First-principles data

TbAgAs2 [Pnma, orthorhombic] was studied in r2SCAN, where its Vzz at the Ag nucleus equals 0.32 ×10²¹ V/m² and its ηQ(Ag) equals 0.45.